Ti₅Cu₃ in P4/mmm, tetragonal; MS-B86bl; density of electronic states g(E) within roughly 0.4 eV on either side of the Fermi level: 0.880 states/eV per atom
lithium ozonide (LiO₃) in Imm2, orthorhombic, (100) slab, thickness t = 4.1 Å; DFT (PBEsol); density of electronic states g(E) within roughly 0.2 eV on either side of the Fermi level: 0.658 states/eV per atom
V2CrMn in Fm-3m, neutral N interstitial, 32-atom cell; r2SCAN meta-GGA; largest displacement of a host atom: 0.310 Å
NaSeAsS in Cc, monoclinic; HSE06 hybrid DFT; computed maximum bandgap in the neighbourhood of the Fermi energy: 1.786 eV; computed E_LUMO − E_HOMO: 1.786 eV